With rev-vdW-DF2, we obtain for the reaction Al(Me-amd)* → Al* + Me-amd* on Ru(10-15) (Me-amd: N,N'-dimethylacetamidinate) (remark: this method missed its lab check) an activation barrier from the adsorbed reactant of 0.32 eV.